Q: What does HSE06 on r²SCAN geometries give for a Ga atom (bonded to 5 O; 2.37 Å from the defect) at an O vacancy holding two H (charge +2; as one H on metal and a hydroxyl; the missing O was bonded to 3 In and 1 Zn; nearest metals In at 2.1 Å, In at 2.1 Å, In at 2.6 Å, Zn at 2.7 Å and Ga at 3.2 Å) in amorphous InGaZnO4 (cooled at 3 K/ps) (remark: such values missed their lab check; a learned potential made the glass)?
A: The quadrupole interaction constant C_Q of the ⁷¹Ga nucleus is -10.0 MHz.

Task: estimate the r²SCAN + T-matrix and Boltzmann transport result for substitutional Hf (Hf$_{\mathrm{C}}$) in C in Fd$\bar{3}$m (neutral, 1e20 defects/cm³) (remark: this method missed its lab check).
Answer: κ$_{L}$ at 200 K 366 W/m·K, κ$_{L}$ at 400 K 335 W/m·K and κ$_{L}$ at 600 K 323 W/m·K